Calculated properties

In4PAs3(11-20) (No. 166), thickness t = 4.0 Å / r2SCAN / E_vac − E_F: 4.67 eV
SrRuRhSi2 (I-4m2), (100) surface, 8.3 Å film / MGGAC / E_vac − E_F: 3.92 eV
In5Sn3 (No. 123) / LDA / mean density of states in a window of roughly ±0.4 eV centred on E_F: 0.473 states/eV per atom
MgCN2(11-20) (No. 194), thickness t = 6.5 Å / HSE06 / E_vac − E_CBM: 1.68 eV
Ti4NiPt3Ge4 (No. 215) / HISS / bulk modulus K: 181 GPa
KRuTeO6(11-20) (No. 149), thickness t = 5.2 Å / PBEsol (remark: not the ground state) / E_vac − E_CBM: 4.55 eV
BaMoF6(11-20) (No. 166), thickness t = 11.2 Å / HSE06 / total magnetic moment per atom: 0.25 μB/atom
CaBi2S4 (R-3m), sheet, 1 layer / HISS / E_vac − E_CBM: 4.72 eV
Sr3ZnN (No. 166) / r2SCAN / mean density of states in a window of roughly ±0.4 eV centred on E_F: 0.708 states/eV per atom
alpha-Ta2C (No. 164), Ir on the Ta site (Ir_{Ta}), 1 of 18 replaced / PET-OMat-S (machine-learned potential) / energy of substitution: 1.37 eV
FeCo4 (No. 164) / PET-OMat-S (machine-learned potential) / E_form: 0.03 eV/atom
InGa3Al3As7 (No. 8), neutral missing As atom (v_{As}) (site 3 of 7), supercell size: 42 atoms / HSE06 / calculated width of the largest electronic gap close to E_F: 0.330 eV / calculated HOMO-LUMO gap: 0.000 eV
Sc5Te8 (No. 12), Se on the Te site (Se_{Te}) (site 2 of 3), 1 of 16 replaced / r2SCAN / unit cell dimension a: 13.68 Å / unit-cell parameter b: 8.241 Å / cell parameter along the c axis: 9.762 Å / ⟨d_NN⟩ (dopant site, 3-fold coordination): 2.630 Å / change in average atomic volume: -0.642 %
FeNb2S6 (No. 12), two-dimensional crystal, 1-layer slab / rVV10 / E_vac − E_F: 5.76 eV
BeZn2Te3 (P3m1), (11-20) surface, 6.3 Å film / TASK / E_vac − E_VBM: 5.56 eV
RhAuCuZn (No. 216) / PBEsol / E_form: -0.18 eV/atom
Hg3Zn5S5Se3 (No. 156), Br on the Se site (Br_{Se}) (next to 4 Hg), 1 of 9 replaced / r2SCAN+D3(BJ) (remark: doubtful: the moment doesn't fit the electron count, so bands are partly filled on this k-mesh) / cell spin magnetic moment: 0.556 Bohr magnetons / largest on-site spin moment: 0.028 Bohr magnetons
Co2ZnSn4(10-11) (No. 166), thickness t = 10.8 Å / r2SCAN+rVV10 / mean density of states in a window of roughly ±0.2 eV centred on E_F: 0.651 states/eV per atom
MgTl2SiTe4 (No. 121) / GW (G₀W₀@r2SCAN) / calculated width of the largest electronic gap close to E_F: 1.171 eV / calculated HOMO-LUMO gap: 1.171 eV
YSc2InN4 (No. 10), neutral antisite In on the Y sublattice (In_{Y}), 32-atom supercell, referenced to the pure elements / r2SCAN / E_form: 4.07 eV
BaCaAl4Se4Te4 (C222) / mBEEF / E_form: -1.19 eV/atom
TaMo2 (No. 123) / LDA (remark: doubtful: it includes the strain energy of another functional's geometry) / E_form: -0.14 eV/atom
MgC2O4 (No. 14) / r2SCAN / unit cell dimension a: 5.379 Å / unit-cell parameter b: 5.001 Å / cell parameter along the c axis: 6.009 Å
NaCl-type YbP, neutral native P interstitial (P_{i}), supercell size: 32 atoms / r2SCAN (remark: doubtful) / mean density of states in a window of roughly ±0.4 eV centred on E_F: 5.266 states/eV per atom
pyrite-type SnO2 (No. 205) / PBEsol / median of the optical transition energies: 6.914 eV
Hg6Zn3TeS5Se3 (P1), middle pair / MACE-MPA-0 (machine-learned potential) / E(pair) − E(isolated defects): -0.042 eV
TaAu5(110) (No. 12), thickness t = 8.3 Å / HSE06 / E_vac − E_F: 4.95 eV
EuCa2Sn4 (No. 71) / HSE06 / total magnetic moment per atom: 1.02 μB/atom
MoN (No. 156), Ti on the Mo site (Ti_{Mo}), 1 of 18 replaced / r2SCAN / energy of substitution: -3.59 eV
La2Ag2SiSn (No. 156) / PBEsol / E_form: -0.61 eV/atom
CaMn2Bi2 (No. 164), neutral missing Bi atom (v_{Bi}), supercell size: 30 atoms / LDA (remark: doubtful: the moment doesn't fit the electron count, so bands are partly filled on this k-mesh) / cell spin magnetic moment: 0.739 Bohr magnetons / largest on-site spin moment: 4.596 Bohr magnetons
wolframite-type InVO4, Zn on the vanadium site (Zn_{V}), 1 of 4 replaced / HISS (remark: doubtful) / calculated width of the largest electronic gap close to E_F: 1.306 eV